Computed values

Task: estimate the r²SCAN with HSE06 band edges result for Ni on Cu's site in Cu2O [Pn-3m] (remark: this method missed its lab check on levels).
Answer: zero-phonon line for hole capture in charge state -1 1.68 eV, dFC (hole capture, initial charge state -1) 0.07 eV and full width at half maximum of the emission band at 300 K for hole capture at charge -1 0.14 eV

Q: What does r²SCAN+rVV10 with HSE06 band edges + a polaron self-interaction correction give for a substitutional zinc impurity at the boron site in hexagonal BN (remark: this method missed its lab check on levels)?
A: The zero-phonon line (ZPL) for electron capture at q = 0 is 2.97 eV, the Franck–Condon shift for electron capture at charge 0 is 0.49 eV, the mean phonon energy ħω for electron capture at q = 0 is 120 meV, the classical energy barrier to non-radiative electron capture by the defect in charge state 0 is 3.15 eV and the emission bandwidth at 300 K for electron capture by a center of charge 0 is 0.58 eV.

Q: What does r²SCAN with HSE06 band edges give for W on Ge's site in zinc-blende GeSi [F-43m]?
A: The zero-phonon line for hole capture in charge state -1 is 0.78 eV, the dFC (hole capture, initial charge state -1) is 0.07 eV and the full width at half maximum of the emission band at 300 K for hole capture at charge -1 is 0.14 eV.

Task: estimate the DD-RSH-CAM result for Gd on Si's site in ZrSiO4 [I41/amd] (remark: a charge may not be stable; this method missed its lab check on levels).
Answer: zero-phonon line (ZPL) for electron capture at q = 0 5.26 eV, Franck–Condon shift for electron capture at charge 0 1.85 eV, mean phonon energy ħω for electron capture at q = 0 87 meV, classical energy barrier to non-radiative electron capture by the defect in charge state 0 1.56 eV, emission peak energy for radiative electron capture in charge state 0 3.41 eV and emission bandwidth at 300 K for electron capture by a center of charge 0 0.98 eV

Q: What does r²SCAN with HSE06 band edges + a polaron self-interaction correction give for Hf on Zn's site in zinc-blende ZnSe [F-43m]?
A: The zero-phonon line for hole capture in charge state +1 is 1.66 eV, the dFC (hole capture, initial charge state +1) is 0.26 eV, the mean phonon energy ħω for hole capture at q = +1 is 24 meV, the lower limit on the Huang–Rhys factor for hole capture by a center of charge +1 is 10.9, the classical activation barrier to radiationless hole capture at a centre of charge +1 is 1.84 eV and the full width at half maximum of the emission band at 300 K for hole capture at charge +1 is 0.28 eV.

Task: estimate the r²SCAN with HSE06 band edges result for interstitial cobalt in diamond (C) (remark: a lower state may be missing).
Answer: zero-phonon line for hole capture in charge state -1 3.06 eV, dFC (hole capture, initial charge state -1) 0.30 eV, mean phonon energy ħω for hole capture at q = -1 72 meV, classical activation barrier to radiationless hole capture at a centre of charge -1 6.29 eV and full width at half maximum of the emission band at 300 K for hole capture at charge -1 0.37 eV

Q: What does DD-RSH-CAM give for Co on Al's site in GaAl7N8 [Cm] (an ordered alloy, on the 2a site with 4 N neighbours at a mean 1.90 Å) (remark: this method missed its lab check on levels)?
A: The zero-phonon line (ZPL) for electron capture at q = 0 is 3.59 eV, the Franck–Condon shift for electron capture at charge 0 is 0.75 eV, the mean phonon energy ħω for electron capture at q = 0 is 89 meV, the lower bound to the Huang-Rhys S factor for electron capture at a centre in charge state 0 is 8.4, the classical energy barrier to non-radiative electron capture by the defect in charge state 0 is 2.71 eV and the emission peak energy for radiative electron capture in charge state 0 is 2.85 eV.

Task: estimate the HSE06 result for a substitutional sodium impurity at the indium site in bixbyite In2O3 (on the 24d site with 6 O neighbours at a mean 2.19 Å).
Answer: zero-phonon line (ZPL) for electron capture at q = +1 1.36 eV, Franck–Condon shift for electron capture at charge +1 1.44 eV, mean phonon energy ħω for electron capture at q = +1 98 meV, lower bound to the Huang-Rhys S factor for electron capture at a centre in charge state +1 14.7 and classical energy barrier to non-radiative electron capture by the defect in charge state +1 0.00 eV

Q: What does r²SCAN with HSE06 band edges give for a substitutional tungsten impurity at the gallium site in wurtzite GaN [P63mc] (remark: an unsure finite-size correction)?
A: The zero-phonon line (ZPL) for electron capture at q = +3 is 1.70 eV, the Franck–Condon shift for electron capture at charge +3 is 0.50 eV, the mean phonon energy ħω for electron capture at q = +3 is 85 meV, the lower bound to the Huang-Rhys S factor for electron capture at a centre in charge state +3 is 5.9, the classical energy barrier to non-radiative electron capture by the defect in charge state +3 is 0.73 eV and the emission bandwidth at 300 K for electron capture by a center of charge +3 is 0.50 eV.

Task: estimate the HSE06 result for Ag on Zr's site in ZrO2 [Pca21].
Answer: zero-phonon line (ZPL) for electron capture at q = -2 2.85 eV, Franck–Condon shift for electron capture at charge -2 1.09 eV, mean phonon energy ħω for electron capture at q = -2 65 meV, lower bound to the Huang-Rhys S factor for electron capture at a centre in charge state -2 16.7, classical energy barrier to non-radiative electron capture by the defect in charge state -2 0.72 eV and emission peak energy for radiative electron capture in charge state -2 1.77 eV

Task: estimate the HSE06 result for a substitutional tin impurity at the sulfur site in 3R-MoS2 (on the 3a site with 3 Mo neighbours at a mean 2.40 Å).
Answer: zero-phonon line (ZPL) for electron capture at q = 0 0.84 eV, Franck–Condon shift for electron capture at charge 0 0.13 eV, mean phonon energy ħω for electron capture at q = 0 23 meV, lower bound to the Huang-Rhys S factor for electron capture at a centre in charge state 0 5.8, classical energy barrier to non-radiative electron capture by the defect in charge state 0 0.93 eV and emission peak energy for radiative electron capture in charge state 0 0.70 eV

Q: What does DD-RSH-CAM give for a substitutional titanium impurity at the gallium site in alpha-Ga2O3 (remark: this method missed its lab check on levels)?
A: The zero-phonon line for hole capture in charge state 0 is 4.52 eV, the dFC (hole capture, initial charge state 0) is 1.24 eV, the mean phonon energy ħω for hole capture at q = 0 is 78 meV, the lower limit on the Huang–Rhys factor for hole capture by a center of charge 0 is 15.9, the classical activation barrier to radiationless hole capture at a centre of charge 0 is 2.18 eV and the Eem (radiative h⁺ capture, initial charge 0) is 3.29 eV.

Q: What does DD-RSH-CAM give for a substitutional aluminum impurity at the silicon site in hafnon (HfSiO4) (remark: a lower state may be missing; this method missed its lab check on levels)?
A: The zero-phonon line (ZPL) for electron capture at q = 0 is 6.90 eV, the Franck–Condon shift for electron capture at charge 0 is 1.57 eV, the mean phonon energy ħω for electron capture at q = 0 is 60 meV, the lower bound to the Huang-Rhys S factor for electron capture at a centre in charge state 0 is 25.9, the classical energy barrier to non-radiative electron capture by the defect in charge state 0 is 4.53 eV and the emission peak energy for radiative electron capture in charge state 0 is 5.33 eV.

Q: What does r²SCAN with HSE06 band edges give for a substitutional iron impurity at the strontium site in cubic perovskite TiSrO3 (remark: this method missed its lab check on levels)?
A: The zero-phonon line (ZPL) for electron capture at q = +2 is 2.11 eV, the Franck–Condon shift for electron capture at charge +2 is 1.11 eV, the mean phonon energy ħω for electron capture at q = +2 is 71 meV, the lower bound to the Huang-Rhys S factor for electron capture at a centre in charge state +2 is 15.6, the classical energy barrier to non-radiative electron capture by the defect in charge state +2 is 0.22 eV and the emission bandwidth at 300 K for electron capture by a center of charge +2 is 0.70 eV.

Q: What does HSE06 give for Na on In's site in InAl7N8 [Cm] (an ordered alloy) (remark: a charge may not be stable)?
A: The zero-phonon line (ZPL) for electron capture at q = -1 is 2.62 eV, the Franck–Condon shift for electron capture at charge -1 is 0.79 eV, the mean phonon energy ħω for electron capture at q = -1 is 73 meV, the lower bound to the Huang-Rhys S factor for electron capture at a centre in charge state -1 is 10.7, the classical energy barrier to non-radiative electron capture by the defect in charge state -1 is 1.07 eV and the emission peak energy for radiative electron capture in charge state -1 is 1.84 eV.

Task: estimate the DD-RSH-CAM result for a substitutional gadolinium impurity at the indium site in GaInZnO4 [R3m] (remark: not converged with the cell's size; the carriers may be the host's own; a charge may not be stable).
Answer: zero-phonon line (ZPL) for electron capture at q = +1 3.35 eV, Franck–Condon shift for electron capture at charge +1 1.33 eV, mean phonon energy ħω for electron capture at q = +1 40 meV, lower bound to the Huang-Rhys S factor for electron capture at a centre in charge state +1 33.0, classical energy barrier to non-radiative electron capture by the defect in charge state +1 0.77 eV and emission peak energy for radiative electron capture in charge state +1 2.02 eV

Q: What does HSE06 give for a substitutional bismuth impurity at the silicon site in alpha-quartz SiO2 [P3221] (remark: this method missed its lab check on levels)?
A: The zero-phonon line (ZPL) for electron capture at q = 0 is 4.62 eV, the Franck–Condon shift for electron capture at charge 0 is 1.38 eV, the mean phonon energy ħω for electron capture at q = 0 is 87 meV, the classical energy barrier to non-radiative electron capture by the defect in charge state 0 is 1.91 eV, the emission peak energy for radiative electron capture in charge state 0 is 3.24 eV and the emission bandwidth at 300 K for electron capture by a center of charge 0 is 0.84 eV.

Q: What does DD-RSH-CAM give for a substitutional silver impurity at the aluminum site in Al3InP4 [P-43m] (an ordered alloy)?
A: The zero-phonon line (ZPL) for electron capture at q = -1 is 1.26 eV, the Franck–Condon shift for electron capture at charge -1 is 0.18 eV, the mean phonon energy ħω for electron capture at q = -1 is 34 meV, the lower bound to the Huang-Rhys S factor for electron capture at a centre in charge state -1 is 5.3, the classical energy barrier to non-radiative electron capture by the defect in charge state -1 is 1.60 eV and the emission peak energy for radiative electron capture in charge state -1 is 1.08 eV.

Q: What does DD-RSH-CAM give for a substitutional chromium impurity at the zinc site in wurtzite ZnO (remark: this method missed its lab check on levels)?
A: The zero-phonon line (ZPL) for electron capture at q = +2 is 2.08 eV, the Franck–Condon shift for electron capture at charge +2 is 1.49 eV, the mean phonon energy ħω for electron capture at q = +2 is 86 meV, the lower bound to the Huang-Rhys S factor for electron capture at a centre in charge state +2 is 17.4 and the classical energy barrier to non-radiative electron capture by the defect in charge state +2 is 0.06 eV.

Q: What does DD-RSH-CAM give for As on Al's site in AlSb [F-43m]?
A: The zero-phonon line (ZPL) for electron capture at q = +1 is 1.11 eV, the Franck–Condon shift for electron capture at charge +1 is 0.13 eV, the mean phonon energy ħω for electron capture at q = +1 is 29 meV, the lower bound to the Huang-Rhys S factor for electron capture at a centre in charge state +1 is 4.3, the classical energy barrier to non-radiative electron capture by the defect in charge state +1 is 1.91 eV and the emission peak energy for radiative electron capture in charge state +1 is 0.98 eV.

Q: What does r²SCAN with HSE06 band edges give for interstitial ruthenium in anatase (TiO2) (remark: a lower state may be missing; an unsure finite-size correction; the guest may have taken a host atom's site)?
A: The zero-phonon line (ZPL) for electron capture at q = +5 is 1.96 eV, the Franck–Condon shift for electron capture at charge +5 is 0.76 eV, the mean phonon energy ħω for electron capture at q = +5 is 72 meV, the lower bound to the Huang-Rhys S factor for electron capture at a centre in charge state +5 is 10.6, the classical energy barrier to non-radiative electron capture by the defect in charge state +5 is 0.47 eV and the emission bandwidth at 300 K for electron capture by a center of charge +5 is 0.59 eV.

Q: What does HSE06 give for interstitial tantalum in α-CaF2 (remark: a lower state may be missing; this method missed its lab check on levels)?
A: The zero-phonon line (ZPL) for electron capture at q = +4 is 5.59 eV, the Franck–Condon shift for electron capture at charge +4 is 2.46 eV, the mean phonon energy ħω for electron capture at q = +4 is 46 meV, the lower bound to the Huang-Rhys S factor for electron capture at a centre in charge state +4 is 53.3, the classical energy barrier to non-radiative electron capture by the defect in charge state +4 is 0.99 eV and the emission peak energy for radiative electron capture in charge state +4 is 3.13 eV.

Task: estimate the HSE06 result for a substitutional palladium impurity at the gallium site in cubic GaAs (remark: a charge may not be stable; a lower state may be missing).
Answer: zero-phonon line (ZPL) for electron capture at q = 0 0.76 eV, Franck–Condon shift for electron capture at charge 0 0.20 eV, mean phonon energy ħω for electron capture at q = 0 20 meV, lower bound to the Huang-Rhys S factor for electron capture at a centre in charge state 0 9.6, classical energy barrier to non-radiative electron capture by the defect in charge state 0 0.41 eV and emission peak energy for radiative electron capture in charge state 0 0.56 eV

Task: estimate the DD-RSH-CAM result for Ta on Mg's site in rutile MgF2 [P42/mnm].
Answer: zero-phonon line (ZPL) for electron capture at q = +3 8.07 eV, Franck–Condon shift for electron capture at charge +3 2.31 eV, mean phonon energy ħω for electron capture at q = +3 62 meV, classical energy barrier to non-radiative electron capture by the defect in charge state +3 3.60 eV, emission peak energy for radiative electron capture in charge state +3 5.77 eV and emission bandwidth at 300 K for electron capture by a center of charge +3 0.98 eV